Computed values

Hf<sub>2</sub>SnSb<sub>3</sub> in P-4m2, no. 115
functional: PET-OMat-S (machine-learned potential)
formation energy: -0.35 eV per atom

ScAlN2 in P-4m2, -2% biaxial strain in the (001) plane
functional: HSE06
calculated bandgap energy: 3.38 eV

LaCu<sub>2</sub>Au in P4/mmm, no. 123, at the lattice parameters of LaPd<sub>2</sub>Au
functional: HSE06
density of states within about 0.2 eV of the Fermi energy: 0.533 states/eV per atom
average Fermi velocity: 5.401 10⁵ m/s

K<sub>2</sub>SrZn<sub>2</sub>S<sub>4</sub> in C2/m, no. 12
functional: r2SCAN+SOC
cell volume per atom: 25.6 Å³ per atom

ordered Al<sub>0.25</sub>Ga<sub>0.75</sub>O in P1, no. 1
functional: r2SCAN
Al–neighbour distance averaged over the 3 closest atoms: 1.778 Å

InFeF6 in P-1
functional: PBEsol+U
maximum local spin moment: 4.422 Bohr magnetons

ZrHf2SSe5 in P3m1, at 1 GPa
functional: DSH
calculated bandgap energy: 1.10 eV

Ca<sub>3</sub>Fe<sub>2</sub>O<sub>5</sub> in Immm, no. 71
functional: r2SCAN+rVV10
magnetic moment per atom: 0.70 μB per atom